Task: estimate the HSE06 result for trigonal Al<sub>3</sub>NiRu<sub>2</sub> (#164) (at 2.5 GPa).
Answer: lowest optical phonon frequency at Γ (imaginary shown as negative) 208.6 cm⁻¹